First-principles data

## Na₄BaSb₂ [R3̄m]
r²SCAN+rVV10 results
net magnetic moment μ: 0.00 μ_B/atom